Simulation summary

compound & space group & case & theory & result \\
\hline
ordered ZnSe$_{0.75}$S$_{0.25}$ & I$\bar{4}$2m & - & HSE06 & computed E$_g$^dir 2.62 eV; computed fundamental gap including spin–orbit effects 2.50 eV \\
SrAuGa intermetallic & Imm2 & (011)-oriented surface & r2SCAN & γ$_{surf}$ 0.63 J/m2 \\